Calculated properties

As2Te2.222Se0.778 (C2/m, no. 12), disordered solid solution by HSE06 hybrid DFT => calculated band gap 0.79 eV
ZnxFe1−xCr2O4 (x = 0.25) (Fd-3m, no. 227), disordered solid solution by HSE06 hybrid DFT => calculated band gap 2.72 eV